According to rev-vdW-DF2, the band of the Al-O stretch of O bonded to two Al and C (mixed with the rock of CH3 bonded to C; skeletal bend at Al bonded to C and three O; one mode per cell) at the reacting site after the step O-SiMe3* + [AlMe2(OiPr)]2 → O-Al2Me3(OiPr)2* + SiMe4 (earlier: SiMe3(NMe2) binds at O-H and loses NMe2 as HNMe2) on hydroxylated (101) face of α-cristobalite SiO2 with 4.9 OH nm⁻² present as single silanols (1.6 nm² surface cell) (remark: not checked against measurements; the product may have lower forms) has an IR intensity per cell from the dynamic dipole normal to the surface of 0.2 km/mol.